{"compound": "rhombohedral CuPd6Ba2P", "space_group": "R-3m", "method": "PET-OMat-S (machine-learned potential)", "wavenumber of the lowest-lying optical phonon at the Brillouin zone centre (negative if imaginary) [1/cm]": 24.43}
{"compound": "tetragonal ScY4As5", "space_group": "I4/m", "method": "PBEsol", "wavenumber of the lowest-lying optical phonon at the Brillouin zone centre (negative if imaginary) [1/cm]": 100.2}
{"compound": "tetragonal Sn2Rh2Sr", "space_group": "I4/mmm", "method": "PET-OMat-S (machine-learned potential)", "wavenumber of the lowest-lying optical phonon at the Brillouin zone centre (negative if imaginary) [1/cm]": 80.96}
{"compound": "tetragonal Ni4LaSi2", "space_group": "I4/mcm", "method": "PET-OMat-S (machine-learned potential)", "wavenumber of the lowest-lying optical phonon at the Brillouin zone centre (negative if imaginary) [1/cm]": -55.66}
{"compound": "tetragonal Fe3Ti2Sc", "space_group": "P4/mmm", "method": "PBEsol", "wavenumber of the lowest-lying optical phonon at the Brillouin zone centre (negative if imaginary) [1/cm]": 112.9}
{"compound": "tetragonal Zn2Hf3", "space_group": "P4/mmm", "method": "PET-MAD-S 1.6 (machine-learned potential)", "wavenumber of the lowest-lying optical phonon at the Brillouin zone centre (negative if imaginary) [1/cm]": 40.32}
{"compound": "tetragonal Cu2LaP2", "space_group": "I4/mmm", "method": "PBEsol", "wavenumber of the lowest-lying optical phonon at the Brillouin zone centre (negative if imaginary) [1/cm]": 106.9}
{"compound": "rhombohedral Ga8Pt6Si", "space_group": "R-3", "method": "PBEsol", "wavenumber of the lowest-lying optical phonon at the Brillouin zone centre (negative if imaginary) [1/cm]": 70.46}
{"compound": "orthorhombic Sn2SrTe3", "space_group": "Immm", "method": "MACE-MPA-0 (machine-learned potential)", "wavenumber of the lowest-lying optical phonon at the Brillouin zone centre (negative if imaginary) [1/cm]": -44.61}
{"compound": "monoclinic NiPd2", "space_group": "C2/m", "method": "MEAM (force field)", "wavenumber of the lowest-lying optical phonon at the Brillouin zone centre (negative if imaginary) [1/cm]": 68.28}
{"compound": "Sr5SSe4", "space_group": "I4/mmm", "method": "PBEsol", "wavenumber of the lowest-lying optical phonon at the Brillouin zone centre (negative if imaginary) [1/cm]": 42.60}
{"compound": "monoclinic Al4Ni2Co3Ru3", "space_group": "P2/m", "method": "SevenNet-l3i5 (machine-learned potential)", "wavenumber of the lowest-lying optical phonon at the Brillouin zone centre (negative if imaginary) [1/cm]": 75.01}
{"compound": "RbMnVCl6", "space_group": "P312", "method": "PBEsol", "wavenumber of the lowest-lying optical phonon at the Brillouin zone centre (negative if imaginary) [1/cm]": 56.78}
{"compound": "orthorhombic PtIr5", "space_group": "Cmmm", "method": "PBEsol", "wavenumber of the lowest-lying optical phonon at the Brillouin zone centre (negative if imaginary) [1/cm]": 114.9}
{"compound": "rhombohedral CuAg2Co2", "space_group": "R3m", "method": "EAM (force field)", "wavenumber of the lowest-lying optical phonon at the Brillouin zone centre (negative if imaginary) [1/cm]": 53.09}
{"compound": "cubic ZnAuGe", "space_group": "F-43m", "method": "SevenNet-l3i5 (machine-learned potential)", "wavenumber of the lowest-lying optical phonon at the Brillouin zone centre (negative if imaginary) [1/cm]": 98.58}
{"compound": "Cs2CaClI3", "space_group": "Immm", "method": "PBEsol", "wavenumber of the lowest-lying optical phonon at the Brillouin zone centre (negative if imaginary) [1/cm]": 12.75}
{"compound": "monoclinic PbMgBr4", "space_group": "P2/m", "method": "rVV10", "wavenumber of the lowest-lying optical phonon at the Brillouin zone centre (negative if imaginary) [1/cm]": 45.30}
{"compound": "tetragonal ScMg4Ca3", "space_group": "P4/mmm", "method": "PBEsol", "wavenumber of the lowest-lying optical phonon at the Brillouin zone centre (negative if imaginary) [1/cm]": 78.30}
{"compound": "hexagonal GaCo3Sc2", "space_group": "P63/mmc", "method": "PET-OMat-S (machine-learned potential)", "remark": "doubtful: it relaxed to a cell whose proportions differ from the given one's by over 8%", "wavenumber of the lowest-lying optical phonon at the Brillouin zone centre (negative if imaginary) [1/cm]": 85.26}
{"compound": "tetragonal Sn4AgSb5", "space_group": "I4/mmm", "method": "PBEsol", "wavenumber of the lowest-lying optical phonon at the Brillouin zone centre (negative if imaginary) [1/cm]": 15.85}
{"compound": "Ti4RuAlN2", "space_group": "P-6m2", "method": "PET-OMAD-S (machine-learned potential)", "wavenumber of the lowest-lying optical phonon at the Brillouin zone centre (negative if imaginary) [1/cm]": 68.57}
{"compound": "Cs2ReFBr5", "space_group": "I4mm", "method": "SevenNet-l3i5 (machine-learned potential)", "remark": "not the ground state", "wavenumber of the lowest-lying optical phonon at the Brillouin zone centre (negative if imaginary) [1/cm]": -30.00}
{"compound": "trigonal ZnPd2Y3", "space_group": "P-3m1", "method": "PET-MAD-S 1.6 (machine-learned potential)", "wavenumber of the lowest-lying optical phonon at the Brillouin zone centre (negative if imaginary) [1/cm]": 51.01}
{"compound": "monoclinic AlZnCu4", "space_group": "C2/m", "method": "PBEsol", "wavenumber of the lowest-lying optical phonon at the Brillouin zone centre (negative if imaginary) [1/cm]": 123.5}
{"compound": "tetragonal GaGe2Bi", "space_group": "I-42d", "method": "PET-OMat-S (machine-learned potential)", "wavenumber of the lowest-lying optical phonon at the Brillouin zone centre (negative if imaginary) [1/cm]": 47.49}
{"compound": "V5Mo4", "space_group": "I4/mmm", "method": "MACE-MPA-0 (machine-learned potential)", "wavenumber of the lowest-lying optical phonon at the Brillouin zone centre (negative if imaginary) [1/cm]": 134.0}
{"compound": "PdAgS4", "space_group": "P2/c", "method": "MACE-MPA-0 (machine-learned potential)", "remark": "doubtful: it relaxed to a cell whose proportions differ from the given one's by over 8%", "wavenumber of the lowest-lying optical phonon at the Brillouin zone centre (negative if imaginary) [1/cm]": 42.83}
{"compound": "monoclinic Bi5Sn2Sr4", "space_group": "P2/m", "method": "PBEsol", "wavenumber of the lowest-lying optical phonon at the Brillouin zone centre (negative if imaginary) [1/cm]": 34.57}
{"compound": "Al5P3As2", "space_group": "C2", "method": "PBEsol", "wavenumber of the lowest-lying optical phonon at the Brillouin zone centre (negative if imaginary) [1/cm]": 122.5}
{"compound": "rhombohedral TcAg2Br6", "space_group": "R-3", "method": "rVV10", "wavenumber of the lowest-lying optical phonon at the Brillouin zone centre (negative if imaginary) [1/cm]": 27.59}
{"compound": "monoclinic PdCoY4", "space_group": "C2/c", "method": "SevenNet-l3i5 (machine-learned potential)", "wavenumber of the lowest-lying optical phonon at the Brillouin zone centre (negative if imaginary) [1/cm]": 26.19}